Computed values

rev-vdW-DF2 predicts that the band of the umbrella of CH3 bonded to O (2 modes per cell) at the reacting site after the step O-Hf(OMe)3* + H2S → O-Hf(OMe)2(SH)* + MeOH (earlier: Hf(OMe)4 monomer binds at O-H and loses OMe as MeOH) on α-cristobalite SiO2(101) with 4.9 single silanols per nm² (1.6 nm² cell) (remark: not checked against measurements; the product may have lower forms) has an infrared intensity per cell for polarization perpendicular to the surface of 0.3 km/mol.